Calculated properties

(1 0 0)-oriented tetragonal SrPd2GaAl surface (space group P4/nmm), outermost layer SrPd2GaAl, subsurface SrPd2GaAl | r²SCAN | direction-averaged surface stress (tensile positive) 0.7 N/m
(1 1 0)-oriented orthorhombic Ag2GeS3 surface (space group Cmc2_1), outermost layer GeS2, subsurface Ag | r²SCAN | direction-averaged surface stress (tensile positive) -0.1 N/m
(1 0 0)-oriented tetragonal LaIr4B4 surface (space group P4_2/n), outermost layer a half-occupied layer of La, subsurface Ir | r²SCAN | direction-averaged surface stress (tensile positive) -0.1 N/m
cubic InTe (indium monotelluride) (space group Pm-3m), (2 1 0) facet, outermost layer a half-occupied layer of Te, subsurface In | r2SCAN+rVV10 | direction-averaged surface stress (tensile positive) 1.0 N/m
(1 0 3)-oriented tetragonal YRh2Ge2 surface (space group I4/mmm), outermost layer Rh, subsurface Ge | r²SCAN | direction-averaged surface stress (tensile positive) 0.0 N/m
(1 0 0)-oriented monoclinic Ba2Cu2O3 surface (space group C2/m), outermost layer O, subsurface Ba | r²SCAN | direction-averaged surface stress (tensile positive) 0.6 N/m
(1 0 0)-oriented cubic Nb4Fe2N surface (space group Fd-3m), outermost layer a half-occupied layer of Nb, subsurface Nb | r²SCAN | direction-averaged surface stress (tensile positive) 1.8 N/m
(0 1 0)-oriented orthorhombic ErCd3 surface (space group Cmcm), outermost layer 2 Cd, subsurface Er | r²SCAN | direction-averaged surface stress (tensile positive) 0.7 N/m